LaRuAgP2 in P4/nmm (spin-restricted) was studied in r2SCAN meta-GGA, where its cell volume per atom equals 18.7 Å3/atom. Within r2SCAN meta-GGA, BaCrHO2 in P4/mmm is found to have a mass density of 6.08 g/cc and a cohesive energy Ec of 4.75 eV atom⁻¹. Within r2SCAN meta-GGA, PbMg(CO3)2 in R-3 is found to have a G of 38 GPa and an E of 101 GPa. MgZr2 in I4/mmm was studied in r2SCAN meta-GGA, where its cell volume per atom equals 23.2 Å3/atom. Within r2SCAN meta-GGA, SmZn3N3 in P3m1 is found to have a formation energy of -0.48 eV atom⁻¹. ZnSiTe3 in C222 was studied in vdW-DF3-opt2, where its magnetic moment equals 0.00 μB per atom. CuAlGeS4 in I-4 was studied in HSE06 hybrid DFT, where its theoretical minimum vertical gap between the valence and conduction bands equals 3.17 eV. Within HSE06 hybrid DFT, BiBr in C2/m is found to have a theoretical minimum vertical gap between the valence and conduction bands of 1.27 eV. ScIr3B2 in P6/mmm was studied in r2SCAN meta-GGA (remark: the magnetic order is undecided), where its magnetic moment equals 0.00 μB per atom. Within r2SCAN meta-GGA, GdLuOsPt in F-43m is found to have a K0 of 136 GPa. Within r2SCAN meta-GGA, BaCaAl4O8 in Imm2 is found to have a magnetic moment of 0.00 μB per atom. SiC2F5 in P1 was studied in r2SCAN+rVV10, where its formation energy equals -2.39 eV atom⁻¹. RbNa2AuS2 in C2/m was studied in HSE06 hybrid DFT, where its theoretical minimum vertical gap between the valence and conduction bands equals 3.73 eV, its mass density equals 3.92 g/cc and its energy relative to competing phases equals -20 meV/atom. YPt2In in P63/mmc was studied in DFT (PBE), where its magnetic moment equals 0.00 μB per atom. CN2S2Cl2 in C2/m was studied in r2SCAN+D4, where its cell volume per atom equals 21.9 Å3/atom. rock-salt MnN in Fm-3m (double counting: fixed, kelvin: 600) was studied in PBEsol+DMFT at 600 K with a fixed double counting, where its share of the density of states projected onto magnetic ions at the poorer gap edge in dynamical mean-field theory (0 if there is no gap or a wide band sets it) equals 0.0 % and its average long-lived magnetic moment of the Mn atoms from DMFT equals 3.4 μB.